HfO2-SrO-BaO-SiO2 glass (27 mol% SrO, 18 mol% BaO and 5 mol% SiO2, balance HfO2) by r2SCAN (remark: a learned potential made the glass) → ε(0) 15.5